First-principles data

lone calcium adatom on suspended monolayer graphene with a subnanometre one-ring pore (six C atoms removed) whose 6 edge atoms are each capped by one hydrogen atom (adsorption minimum, periodically repeated 72-atom sheet) was studied in r2SCAN+rVV10, where its work function on the side with the atom equals 3.32 eV.
A freestanding (100) thin film (t = 0.72 nm) of NiAl intermetallic (space group Pm-3m, #221) (thickness 5 atomic layers, two Al-terminated surfaces, plus an ordered top-side N adlayer, areal density 6.1 at./nm²) was studied in RPBE on rescaled r2SCAN geometries (remark: this method missed its lab check on elements' work functions), where its work function Φ averaged over both faces equals 4.04 eV.
initially bare Rh(111), after adsorbing 1.3 H per nm² (0.75 nm² cell) was studied in r2SCAN+rVV10 (remark: its electronic state is in doubt; r2SCAN+rVV10's magnetism here may be an artefact; this method missed its lab check on level shifts), where its work function (WF) equals 5.27 eV and its change in surface work function compared with the surface before modification equals 0.03 eV.
Within rev-vdW-DF2, adsorbed layer of F atoms on Ru(0001) (cell cross-section 1.02 nm^2) is found to have a Φ at 7.9 adsorbates per nm² of 7.07 eV, a Δq_Bader per adsorbate (mean, negative for electron gain) at 7.9 nm⁻² of -0.57 e, a Φ at 9.8 adsorbates per nm² of 7.27 eV, a Δq_Bader per adsorbate (mean, negative for electron gain) at 9.8 nm⁻² of -0.57 e, a Φ at 11.8 adsorbates per nm² of 7.50 eV and a Δq_Bader per adsorbate (mean, negative for electron gain) at 11.8 nm⁻² of -0.56 e.